First-principles data

formula	symmetry	system	method	average distance between the defect Si atom and 4 neighboring O atoms [Å]	total spin moment m_spin [μ_B]
monoclinic ZrO2	P21/c	Ga on Zr's site next to Si on Zr's site, charge -1, C1 symmetry	r2SCAN	1.659	0